We ran DFT-PBEsol on AsSSn2 (space group R-3m, no. 166) (uniaxial strain ∥ [11-20]: -3.6%) (remark: doubtful) and found that its energy relative to the unstrained cell is 4.396 meV/atom.

We ran SevenNet-0 (machine-learned potential) on AlMoNbTi (space group P4mm, no. 99) ([001]–[110] shear strain: +5.4%) and found that its energy relative to the unstrained cell is 6.681 meV/atom and its shear stress is 2.453 GPa.